First-principles data

- Ba2Ge17 (#227): DFT (r2SCAN) formation energy from the elements -0.08 eV per atom
- Ni2O5Rh2 (#32): r2SCAN+U formation energy from the elements -1.01 eV per atom